Simulation summary

Compound & Symmetry & System & Functional & Result \\
\hline
PbSrHfSnO6 & Pmmm & P = 9 GPa & vdW-DF-cx & directional harmonic mean hole mass ⟨1/mh*⟩⁻¹ 0.593 m₀ \\
MgZnSnO4 & Imma & P = 1.5 GPa & PBEsol & V/N 11.6 A^3/atom \\
GeTiO4 & P-421m & (001) plane strained biaxially by +1.6% & PBE & V/N 10.5 A^3/atom \\
HfSc2Fe & P4/mmm & - & r2SCAN & calculated E_gap 0.00 eV \\